Simulation summary

PBEsol run on H2CdGeO4 (Pm, #6), (001) in-plane biaxial strain of -1% finished: calculated minimum vertical band gap = 1.443 eV